* InGaZnO4 in the amorphous phase, O atom (bonded to 2 In and 1 Zn; 3.61 Å from the defect) at an O vacancy (charge +2; the missing O was bonded to 1 In, 1 Ga and 1 Zn; nearest metals In at 2.1 Å, Ga at 2.3 Å, Zn at 2.4 Å, In at 3.0 Å and In at 3.4 Å): HSE06 on r2SCAN geometries (remark: such values missed their lab check; a learned potential made the glass) quadrupole coupling C_Q of ¹⁷O 4.91 MHz